DFT results

1. As2Rb2Zr (Ibam): DFT-HSE06 calculated minimum direct energy gap 1.20 eV
2. KSbZn (P63/mmc): DFT-HSE06 calculated minimum direct energy gap 1.25 eV, mass density 3.95 g/cm³, energy relative to competing phases -104 meV per atom
3. CsErTe3Zn (Cmcm): DFT-HSE06 (remark: 4f levels left out) calculated minimum direct energy gap 2.11 eV; vs measured: band gap = 2.12 eV (approximate value)
4. InP2Y (P3m1): DFT-HSE06 calculated minimum direct energy gap 1.62 eV
5. double perovskite Ca2NbO6Sc: DFT-HSE06 calculated minimum direct energy gap 4.91 eV
6. AlAuSe4Si (I-4): DFT-HSE06 calculated minimum direct energy gap 2.55 eV, calculated band gap including spin-orbit coupling 2.19 eV
7. FNO4Si3 (Cm): DFT-HSE06 calculated minimum direct energy gap 7.04 eV
8. CdLi4P2 (Pmm2): DFT-HSE06 calculated minimum direct energy gap 2.01 eV
9. GaPS2Zn2 (Imm2): DFT-HSE06 calculated minimum direct energy gap 3.10 eV
10. AgSbI4 (P2/m): DFT-HSE06 calculated minimum direct energy gap 1.70 eV
11. Cs2Sb2Sn (Ibam): DFT-HSE06 calculated minimum direct energy gap 1.42 eV
12. BrLi10N3 (P-6m2): DFT-HSE06 calculated minimum direct energy gap 2.81 eV, mass density 1.78 g/cm³, energy relative to competing phases -6 meV per atom
13. Sr4SbAsO (I4mm): DFT-HSE06 calculated minimum direct energy gap 1.80 eV
14. BiCI3O2 (P4mm): DFT-HSE06 calculated minimum direct energy gap 1.66 eV
15. Fr4CdP2 (P63/mmc): DFT-HSE06 calculated minimum direct energy gap 0.98 eV
16. CsVNF3 (R3m): DFT-HSE06 calculated minimum direct energy gap 5.44 eV